DFT results

| Compound | System | Method | Remark | Intrinsic-atomic-orbital (IAO) charge of Zn (ground state) [e] |
|---|---|---|---|---|
| amorphous SiO2 on an amorphous InGaZnO4 substrate (structural model 2) | Zn atom (bonded to 4 O at 1.94 to 2.19 Å; 5.4 Å into the amorphous InGaZnO4 from the interface) in a stack | hybrid DFT (HSE06) | one small model of the interface | 1.53 |
| Al2O3 on In3GaZn2O8 (both amorphous) | Zn atom (bonded to 3 O at 1.88 to 2.21 Å and 1 N at 1.98 Å; bonded to the added N; 0.2 Å into the amorphous In3GaZn2O8 from the interface) at an O vacancy with added NH (charge 0; 1.1 Å into the amorphous In3GaZn2O8 from the interface) in a stack | hybrid DFT (HSE06) | one small model of the interface | 1.52 |
| HfO2 on InGaZnO4 (both amorphous) | Zn atom (bonded to 5 O at 1.96 to 2.27 Å; 2.7 Å from the defect's centre; 0.3 Å into the amorphous InGaZnO4 from the interface) at an O vacancy with added H (charge +3; 0.2 Å into the amorphous InGaZnO4 from the interface) in a stack | hybrid DFT (HSE06) | one small model of the interface; includes a wider rearrangement of the stack; atoms move off their sites; the passivant doesn't stay bonded at the defect | 1.53 |